compound & space group & method & result \\
\hline
GaAl$_3$Sb$_4$ & I$\bar{4}$2m, no. 121 & DFT-LDA & calculated band gap 0.74 eV \\
W2N & I41/amd & LDA (VWN) & density of states within about 0.2 eV of the Fermi level 0.584 states/eV per atom \\